Computed values

Q: What does PBEsol give for Re substituting for Mn in Y2MnNi4P3 (P-4m2) (1 in 4)?
A: The substitution energy E_sub is 1.2 eV.

Q: What does PBEsol give for B at the N position (BN) (site 1 of 2) in tetragonal Ti8CN3 (P-4m2, No. 115) (1/6 substitution)?
A: The substitution energy E_sub is 4.0 eV.

Task: estimate the HSE06 result for Sn at the Mo position (SnMo) in cubic double perovskite Ba2YMoO6 (1/4 substitution).
Answer: substitution energy E_sub -0.1 eV

Q: What does PBEsol give for O at the N position (ON) in hexagonal ordered Hf2In0.5Ga0.5N (P-6m2, No. 187) (1/8 substitution) (remark: doubtful)?
A: The substitution energy E_sub is -0.6 eV.

Task: estimate the r2SCAN result for Au at the Al position (AuAl) in B2 IrAl (Pm-3m, No. 221) (1/16 substitution).
Answer: substitution energy E_sub 3.3 eV

Q: What does PBEsol give for Cu at the Mg position (CuMg) in tetragonal MgTiZn (P4/nmm, No. 129) (1/8 substitution)?
A: The substitution energy E_sub is 0.1 eV.

Task: estimate the r2SCAN result for Cd at the Ga position (CdGa) (6-fold site) in monoclinic Y3Cu2Ga9 (C2/m, No. 12) (1/18 substitution).
Answer: substitution energy E_sub 0.3 eV

Task: estimate the HSE06 result for Cl at the Te position (ClTe) in cubic CuSbTe (P213, No. 198) (1/8 substitution).
Answer: substitution energy E_sub -0.2 eV

Q: What does MS0 give for Lu at the Pt position (LuPt) in delafossite PtCoO2 (1/7 substitution) (remark: doubtful: it includes the strain energy of another functional's geometry)?
A: The substitution energy E_sub is -4.1 eV.

Task: estimate the PBEsol result for Zn substituting for Ag (site 6 of 7) in Pd5Ag7Sn3Sb (Pm) (1 in 14).
Answer: substitution energy E_sub -0.3 eV

Task: estimate the PBEsol result for Mg at the Ir position (MgIr) in A15 Ti3Ir (Pm-3n, No. 223) (1/8 substitution).
Answer: substitution energy E_sub 3.2 eV

Q: What does PBEsol give for O at the Si position (OSi) in beta-MoSi2 (P6222, No. 180) (1/18 substitution)?
A: The substitution energy E_sub is 1.3 eV.